Calculated properties

Formula	Space group	Method	Formation energy from the elements [eV/atom]
TaNbP₂	#8	DFT-LDA	-1.09
Sc3InGa2N6	Cm	GGA-PBEsol	-1.01
Ge₅SiN₈	#82	SevenNet-0 (machine-learned potential)	-0.22
WRuN	#129	GGA-PBE	-0.02